orthorhombic Ir5Ta3 (space group Cmmm, no. 65), neutral vacant Ir site (site 3 of 3), supercell size: 32 atoms, chemical potential limit: Ir-rich by PBEsol => defect formation enthalpy ΔHf 3.0 eV
tetragonal AlPt2ScCa (space group I-4m2, no. 119), neutral antisite Ca on the Sc sublattice, pure-element reservoirs, 45-atom supercell by SevenNet-l3i5 (machine-learned potential) => defect formation enthalpy ΔHf 1.4 eV
triclinic Zn3Cd3STe5 (space group P1, no. 1), neutral vacant Cd site (site 1 of 3), pure-element reservoirs, 24-atom supercell by rev-vdW-DF2 (remark: doubtful: it includes the strain energy of another functional's geometry) => defect formation enthalpy ΔHf 2.0 eV
hexagonal WTaCN (space group P-6m2, no. 187), neutral vacant N site, pure-element reservoirs, 32-atom supercell by PET-MAD-S 1.6 (machine-learned potential) => defect formation enthalpy ΔHf 2.3 eV
hexagonal Mo3WS4Se4 (space group P-6m2, no. 187), neutral vacant Se site (next to 3 Mo), pure-element reservoirs, 36-atom supercell by r2SCAN+D3(BJ) => defect formation enthalpy ΔHf 2.9 eV
monoclinic FeMgLiO3 (space group C2, no. 5), neutral vacant Fe site, pure-element reservoirs, 36-atom supercell by vdW-DF-cx (remark: doubtful: it includes the strain energy of another functional's geometry) => defect formation enthalpy ΔHf 2.2 eV
hexagonal Sc4P3Te (space group P6_3/mmc, no. 194), neutral vacant P site (site 1 of 2), pure-element reservoirs, 48-atom supercell by LDA (remark: doubtful: it includes the strain energy of another functional's geometry) => defect formation enthalpy ΔHf 3.6 eV
Zr2Ti2NbN5 (space group R3m), neutral Zr-on-Nb antisite, 40-atom cell, from the pure elements by HSE06 (remark: doubtful: it includes the strain energy of another functional's geometry) => defect formation enthalpy ΔHf -1.7 eV
monoclinic YLa5As6 (space group C2/m, no. 12), neutral vacant As site (site 1 of 2), pure-element reservoirs, 36-atom supercell by PBEsol => defect formation enthalpy ΔHf 3.1 eV
triclinic Al2InB2As5 (space group P1, no. 1), neutral antisite B on the Al sublattice (site 1 of 2), pure-element reservoirs, 30-atom supercell by r2SCAN+D4 => defect formation enthalpy ΔHf 1.7 eV
tetragonal Cu3Ni4 (space group I4/mmm, no. 139), neutral vacant Ni site (site 2 of 2), supercell size: 35 atoms, chemical potential limit: Cu-rich by PBEsol => defect formation enthalpy ΔHf 1.6 eV
hexagonal Sn2Pt4LaCa (space group P-6m2, no. 187), neutral antisite Ca on the La sublattice, pure-element reservoirs, 32-atom supercell by HSE06 (remark: doubtful: it includes the strain energy of another functional's geometry) => defect formation enthalpy ΔHf 0.9 eV
rhombohedral ZnIrSr2 (space group R3m, no. 160), neutral Sr self-interstitial, pure-element reservoirs, 28-atom supercell by r2SCAN+SOC (remark: doubtful: it includes the strain energy of another functional's geometry) => defect formation enthalpy ΔHf 1.8 eV
tetragonal ZnHgCd2S4 (space group I-4, no. 82), neutral antisite Zn on the Hg sublattice, pure-element reservoirs, 32-atom supercell by HSE06 (remark: doubtful: it includes the strain energy of another functional's geometry) => defect formation enthalpy ΔHf -1.4 eV
monoclinic HfPbK2Se4 (space group P2/m, no. 10), neutral vacant Pb site, pure-element reservoirs, 32-atom supercell by r2SCAN => defect formation enthalpy ΔHf 2.9 eV
tetragonal AlZn3Pd4Sr2 (space group P-4m2, no. 115), neutral vacant Zn site (4-fold site), pure-element reservoirs, 30-atom supercell by r2SCAN+rVV10 => defect formation enthalpy ΔHf 1.3 eV
rhombohedral Pb2InLiO6 (space group R3, no. 146), neutral vacant Pb site (site 2 of 2), pure-element reservoirs, 30-atom supercell by r2SCAN => defect formation enthalpy ΔHf 9.3 eV
tetragonal ScMg2Ge (space group P4/mmm, no. 123), neutral antisite Mg on the Ge sublattice, pure-element reservoirs, 32-atom supercell by TM (remark: doubtful: it includes the strain energy of another functional's geometry) => defect formation enthalpy ΔHf 1.6 eV
triclinic Sn2Pb2S3Te (space group P-1, no. 2), neutral vacant Sn site, pure-element reservoirs, 32-atom supercell by PET-OMAD-S (machine-learned potential) => defect formation enthalpy ΔHf 0.8 eV
trigonal Co8NbMg3 (space group P3m1, no. 156), neutral vacant Co site (site 4 of 4), pure-element reservoirs, 36-atom supercell by PBEsol => defect formation enthalpy ΔHf 1.8 eV
tetragonal AlPd3 (space group P4/mbm, no. 127), neutral vacant Pd site (13-fold site), supercell size: 32 atoms, chemical potential limit: Pd-rich by r2SCAN => defect formation enthalpy ΔHf 1.6 eV
Rb2KPdF6 (space group I4/m), neutral F vacancy (2-fold site), 30-atom cell, from the pure elements by PBEsol => defect formation enthalpy ΔHf 2.7 eV
tetragonal CuIr4La2As3 (space group P-4m2, no. 115), neutral vacant La site, pure-element reservoirs, 30-atom supercell by r2SCAN => defect formation enthalpy ΔHf 4.9 eV
YPdAs (space group P4/nmm), neutral He interstitial, 24-atom cell, from the pure elements by PET-MAD-S 1.6 (machine-learned potential) => defect formation enthalpy ΔHf 1.4 eV